Calculated properties

Crystal; Symmetry; Case; Functional; Remark; Result
migration of the F atom from a deeper site toward the Si-terminated (011) surface of IrSi; -; axis convention b < a < c, the least-bound F of an adlayer with θ(F) = 5.1 nm⁻² (4 per cell), other F atoms remaining on the surface, hop from the preferred site 2.15–4.3 Å deep to the preferred site 0–2.15 Å deep; rev-vdW-DF2; "not checked against measurements; a whole plane shifted sideways, so it may depend on the slab's size"; "overall barrier (without zero-point energy) 0.64 eV; zero-point correction to the barrier -0.02 eV; rate prefactor (300 °C) 6e+12 s⁻¹"
gaseous WCl4(OiPr)2; -; name: tetrachlorodiisopropoxotungsten; binary-encounter-Bethe (BEB) theory on G0W0 levels//ωB97X-D3(BJ); not checked against measurements; "electron-impact ionization rate coefficient (Maxwellian electrons, kT = 2 eV) 7.6e-16 m³/s; electron-impact ionization rate coefficient (Maxwellian electrons, kT = 3 eV) 7.1e-15 m³/s; electron-impact ionization rate coefficient (Maxwellian electrons, kT = 5 eV) 5e-14 m³/s; electron-impact ionization rate coefficient (Maxwellian electrons, kT = 10 eV) 2.7e-13 m³/s"
Rh; Fm3̄m; cleavage along a (111) plane decorated with F interstitials, F areal density 4.0 nm⁻², i.e. 1 per 4 in-plane primitive cells, uncharged cell, interlayer spacing 2.19 Å at the cut; RPBE on rescaled r²SCAN geometries; "not checked against measurements; may be of another magnetic state"; "change in the relaxed work of separation per F atom (its segregation energy from the crystal to the new surface, negative if it embrittles) -5.18 eV; relative change in the relaxed work of separation (from the pure crystal's) -88.2 %; relaxed work of separation (both faces together) 0.430 J/m²"
MgO; Fm3̄m; Pb substituting for Mg (Pb(Mg)), q = +2, n_def = 1 × 10²⁰ cm⁻³, no scattering by free carriers; HSE06 (partly with r²SCAN force constants) + T-matrix and Boltzmann transport; "the same calculation in r2SCAN missed its lab check on dopants that give free carriers; the defect's scattering is probably a little low"; "reduction of the lattice thermal conductivity at 300 K 37 %; added thermal resistivity at 300 K 11 m K/kW"